Crystal & Case & Method & Remark & Result \\
\hline
sigma-9 (114)[1-10] symmetric tilt grain boundary in bcc Mo containing C & substitutional at the most compressed Mo site, one solute per 0.84 nm² & r²SCAN & this method missed its lab check; the solute relaxes over 1 Å off that site & E_seg relative to an interstitial site in bulk Mo (negative if bound) -1.29 eV \\
H at the coincidence interface of Mo(110) with N-terminated WC-type TaN(0001) & one solute atom per 1.05 nm², matched at 15:14 surface cells, rotated by 0.4°, TaN strained by 1.4% and -0.7% & r²SCAN & not checked against measurements; an idealized interface, with no sites tried inside the TaN & solute trapping energy at the most stable trap site relative to an interstitial site in bulk Mo, negative if trapped -0.83 eV \\
H at the coincidence boundary between Mo (110) and hexagonal wurtzite AlN (000-1) terminated by N & one solute atom per 0.84 nm², with AlN strained 1.4% and -0.6% to fit a 6:5 surface-cell match at 19.5° rotation & RPBE & not checked against measurements; an idealized interface, with no sites tried inside the AlN & solute trapping energy at the most stable trap site relative to an interstitial site in bulk Mo, negative if trapped -0.52 eV \\
interfacial O at coincident Mo(001)/TiN(001) & one solute atom per 0.79 nm², with TiN strained -0.7% and -0.7% to fit a 8:9 surface-cell match at 45° rotation & RPBE & not checked against measurements; an idealized interface, with no sites tried inside the TiN & solute trapping energy at the most stable trap site relative to an interstitial site in bulk Mo, negative if trapped -2.47 eV \\